Computed values

At the DFT-r2SCAN level, Sc2W2AlC2N (space group P6_3/mmc) shows a density of 8.24 g/cm³, a cohesive energy of 6.30 eV/atom and a states at Fermi level of 0.433 per eV per atom.